DFT results

CsRbTeSe [P3m1]
functional: PET-OMAD-S (machine-learned potential)
bulk modulus: 13 GPa

Ga3Al2BP6 [P3m1]
functional: DFT-PBEsol
bulk modulus: 92 GPa

CaIr2Al3 [P4/mmm]
functional: SevenNet-0 (machine-learned potential)
remark: doubtful: it relaxed to a cell whose proportions differ from the given one's by over 8%
bulk modulus: 122 GPa

CuTl3Sb2Te2 [P-4m2]
functional: DFT-PBEsol
bulk modulus: 40 GPa

SrIrAs [P6_3/mmc]
functional: HSE12s
bulk modulus: 92 GPa

NiAuIn [F-43m]
functional: DFT-HSE06
bulk modulus: 107 GPa

InGa2B2Sb5 [R3m]
functional: PET-OMAD-S (machine-learned potential)
bulk modulus: 58 GPa

In2SSe2 [I4_1md]
functional: DFT-PBEsol
bulk modulus: 18 GPa